DFT results

## gallium nitride, Na substitutional on Ga, spin state with total moment 3 μB for defect charge +1 and 2 μB for defect charge 0
HSE06 + one-dimensional multiphonon theory results
remark: the spin is unsure; from an extrapolated curve; such values missed their lab check badly, and real capture can be far faster
σp(T = 300 K) for direct multiphonon capture of a hole at a defect of charge 0: 7.4e-15 cm²
σp(T = 150 K) for direct multiphonon capture of a hole at a defect of charge 0: 1.1e-14 cm²
σp(T = 450 K) for direct multiphonon capture of a hole at a defect of charge 0: 5.6e-15 cm²
hole capture coefficient Cp at 300 K by direct multiphonon capture, initial charge state 0: 7.4e-08 cm³/s
activation energy of the hole capture cross section near 300 K for charge state 0: -0.02 eV